Computed values

Within HSE06 ΔSCF on r²SCAN+rVV10 geometries, an F atom (bonded to Xe; accepting an H bond from O) of intact adsorbed XeF2 on hydroxylated anatase TiO2(001) surface (4.7 terminal OH/nm²) (coverage = 0.78/nm2) (remark: its lab check passed, but had no case like this; the real surface's full reconstruction is left out; at best metastable, as a reacted form is lower; less sure, as electrons probably drifted into a level that the hole pulls down) is found to have a F 1s core ionization energy (relative to the vacuum level of the surface with no adsorbate, calibrated using one experimental peak) of 690.68 eV.
An F atom (bonded to Ga of the surface) of reacted XeF2 (split into Xe (with no bond to the surface), F (on Ga) and F (on As)) on bare GaAs(110) (coverage 0.74 per nm²) was studied in PBEsol ΔSCF on r²SCAN+rVV10 geometries (remark: its lab check passed, but had no case like this; other products may be lower), where its F 1s core ionization energy (relative to the vacuum level of the surface with no adsorbate, calibrated using one experimental peak) equals 688.21 eV.
Within PBEsol ΔSCF on r²SCAN+rVV10 geometries, a surface F atom (bonded to 2 Hf, and to Zr of the adsorbate; 0.1 Å above the adsorbate-free surface's top heavy atom) beside intact adsorbed ZrCl4 on fluorinated m-HfO2(001) with 7.6 bridging F/nm² (coverage = 0.95/nm2) (remark: its lab check passed, but had no case like this; one of several forms of this termination; the surface is metastable, as it has a lower form) is found to have a F 1s core ionization energy (relative to the vacuum level of the surface with no adsorbate, calibrated using one experimental peak) of 691.10 eV.
Within PBEsol ΔSCF on r²SCAN+rVV10 geometries, an F atom (bonded to 2 Zn of the surface) of reacted MoF6 (split into F5MoO (with O from the slab, on Zn) and F (on Zn)) on wurtzite ZnO(10-10) fluorinated to 11.9 F/nm² (coverage = 0.75/nm2) (remark: its lab check passed, but had no case like this; the surface is metastable, as it has a lower form; other products may be lower) is found to have a F 1s core ionization energy (relative to the vacuum level of the surface with no adsorbate, calibrated using one experimental peak) of 691.66 eV.
An F atom (bonded to C, and to Mg of the surface; F-C 1.52 Å, F-surface Mg 2.08 Å) of intact adsorbed hexafluorobutadiene on clean (100) surface of MgO (coverage = 0.71/nm2) was studied in PBEsol ΔSCF on r²SCAN+rVV10 geometries (remark: its lab check passed, but had no case like this; at best metastable, as a reacted form is lower), where its F 1s core ionization energy (relative to the vacuum level of the surface with no adsorbate, calibrated using one experimental peak) equals 690.22 eV.
An F atom (in C4F5; bonded to C; F-C 1.36 Å) of reacted octafluorocyclobutane (split into C4F5 (on N and Si) and 3 × F (on Si)) on adsorbate-free β-Si3N4(0001) (coverage = 0.67/nm2) was studied in PBEsol ΔSCF on r²SCAN+rVV10 geometries (remark: its lab check passed, but had no case like this; the surface is metastable, as it has a lower form; other products may be lower), where its F 1s core ionization energy (relative to the vacuum level of the surface with no adsorbate, calibrated using one experimental peak) equals 692.21 eV.
An F atom (in F5W; bonded to W; F-W 1.88 Å) of the adsorbed product of the step WF6 → WF5* + F* on clean (10-10) surface of GaN (coverage = 1.01/nm2) was studied in PBEsol ΔSCF on r²SCAN+rVV10 geometries (remark: its lab check passed, but had no case like this; the product may have lower forms; less sure, as electrons probably drifted into a level that the hole pulls down), where its F 1s core ionization energy (relative to the vacuum level of the surface with no adsorbate, calibrated using one experimental peak) equals 689.53 eV.
An F atom (bonded to Hf, and to Zr of the surface; one of 2 alike) of intact adsorbed HfF4 on hydroxylated monoclinic ZrO2(-111), with 4.5 bridging OH per nm² (coverage 0.75 per nm²) was studied in HSE06 ΔSCF on r²SCAN+rVV10 geometries (remark: its lab check passed, but had no case like this; a bond of the surface opens), where its F 1s core ionization energy (relative to the vacuum level of the surface with no adsorbate, calibrated using one experimental peak) equals 690.15 eV.
An added F atom (bonded to 1 As at 1.89 Å and 1 Ga at 1.97 Å with an angle of 145°; 1.0 Å into the In0.5Ga0.5As from the interface) at an As dangling bond (backed by two Ga and one In) with added F (charge 0; 0.9 Å into the In0.5Ga0.5As from the interface) in a stack of Al2O3 on In0.5Ga0.5As(110) was studied in HSE06 ΔSCF (remark: atoms' shifts narrowly missed their lab check; one small model of the interface; the alloy is an ordered stand-in), where its F 1s BE referenced to the In0.5Ga0.5As VBM (calibrated to a single experimental peak) equals 685.31 eV.
An F atom (in F5W; bonded to W; accepting 2 H bonds from N; one of 4 alike) of the adsorbed product of the step N-H* + WF6 → N-WF5* + HF on fully NH-covered TiN(111), with NH on the N sites that continue the bulk lattice (coverage = 1.08/nm2) was studied in r²SCAN ΔSCF on r²SCAN+rVV10 geometries (remark: its lab check passed, but had no case like this; an idealized termination; the product may have lower forms), where its F 1s core-level binding energy (CLBE, Fermi-level reference, aligned to one measured peak) equals 684.93 eV.
Within r²SCAN ΔSCF on r²SCAN+rVV10 geometries, an F atom (in F4S; bonded to S; F-S 1.63 Å) of reacted SF6 (split into F4S (on La) and 2 × F (on La)) on bare hexagonal La2O3(0001) (coverage 0.83 per nm²) (remark: its lab check passed, but had no case like this; other products may be lower; a little less sure, as it converged slowly) is found to have a F 1s core ionization energy (relative to the vacuum level of the surface with no adsorbate, calibrated using one experimental peak) of 691.71 eV.
An F atom (bonded to Si) of intact adsorbed SiF2 on bare Mo(110) slab (coverage = 0.89/nm2) was studied in PBEsol ΔSCF on r²SCAN+rVV10 geometries (remark: its lab check passed, but had no case like this), where its F 1s core-level binding energy (CLBE, Fermi-level reference, aligned to one measured peak) equals 685.40 eV.
Within HSE06 ΔSCF on r²SCAN+rVV10 geometries, an F atom (in a molecule with no bond to the surface; bonded to H; accepting an H bond from O, donating an H bond to O) of intact adsorbed HF on OH- and H-passivated Si(100)-2×1 (one of each per dimer, OH lining one side of the row and H the other) (coverage = 0.85/nm2) (remark: the surface is metastable, as it has a lower form) is found to have a F 1s core ionization energy (relative to the vacuum level of the surface with no adsorbate, calibrated using one experimental peak) of 690.87 eV.
Within r²SCAN ΔSCF on r²SCAN+rVV10 geometries, an F atom (in BF2; bonded to B; one of 2 alike) of reacted BF3 (split into BF2 (on Ge) and F (on Si)) on uncovered (100) face of Si0.5Ge0.5, reconstructed into asymmetric dimers with primitive (2×2) periodicity (coverage = 0.82/nm2) (remark: its lab check passed, but had no case like this; one random arrangement of the alloy; other products may be lower) is found to have a F 1s core ionization energy (relative to the vacuum level of the surface with no adsorbate, calibrated using one experimental peak) of 692.10 eV.
Within PBEsol ΔSCF on HSE06 geometries, an added F atom (bonded to 2 Ga at 2.08 to 2.13 Å with an angle of 114°; 1.4 Å into the GaN from the interface at the Ga face (0001) of GaN) at an N vacancy with added F (charge +2; 1.4 Å into the GaN from the interface at the Ga face (0001) of GaN) in a stack of SiO2/GaN (polar faces) (remark: atoms' shifts narrowly missed their lab check; one small model of the interface) is found to have a F 1s BE referenced to the GaN VBM (calibrated to a single experimental peak) of 685.50 eV.
Within PBEsol ΔSCF on r²SCAN+rVV10 geometries, an F atom (bonded to Ti, and to Ir of the surface; F-Ti 2.08 Å, F-surface Ir 2.06 Å) of intact adsorbed TiF4 on Ir(111)-(2×2) with 0.25 ML of O in fcc sites (coverage = 0.98/nm2) (remark: its lab check passed, but had no case like this; partly dissociated, with a bond stretched by over 18%; a bond of the surface opens) is found to have a F 1s core-level binding energy (CLBE, Fermi-level reference, aligned to one measured peak) of 683.28 eV.
An added F atom (bonded to 1 Ga at 1.97 Å, 1 Zn at 2.14 Å and 1 In at 2.21 Å; 3.0 Å into the amorphous InGaZnO4 from the interface) at an O vacancy with added H and F (charge +2; 2.9 Å into the amorphous InGaZnO4 from the interface) in a stack of a-SiO2-coated a-InGaZnO4 was studied in PBEsol ΔSCF on HSE06 geometries (remark: atoms' shifts narrowly missed their lab check; one small model of the interface; includes a wider rearrangement of the stack), where its F 1s BE vs. amorphous InGaZnO4 VBM (calibrated to one measured line) equals 684.15 eV.
A surface F atom (bonded to Al, and to Ga of the adsorbate; 0.1 Å below the adsorbate-free surface's top heavy atom; one of 2 alike) beside reacted GaMe3 (split into C2H6Ga (on Al and F) and CH3 (on Al)) on AlN(0001) with 0.75 F per top-layer Al atom (coverage = 1.00/nm2) was studied in r²SCAN ΔSCF on r²SCAN+rVV10 geometries (remark: its lab check passed, but had no case like this; the slab has an unscreened polarization field; the slab's own field lowers the top's lines by roughly 0.55 eV against the substrate's; other products may be lower), where its F 1s core ionization energy (relative to the vacuum level of the surface with no adsorbate, calibrated using one experimental peak) equals 692.20 eV.
Within HSE06 ΔSCF, an added F atom (bonded to 2 Ga at 1.90 to 1.95 Å with an angle of 142°; 0.4 Å into the GaN from the interface at the Ga face (0001) of GaN) at an N vacancy with added F (charge 0; 0.4 Å into the GaN from the interface at the Ga face (0001) of GaN) in a stack of Al2O3 on GaN(0001) (remark: atoms' shifts narrowly missed their lab check; one small model of the interface; the glass has partly ordered) is found to have a F 1s BE referenced to the GaN VBM (calibrated to a single experimental peak) of 683.62 eV.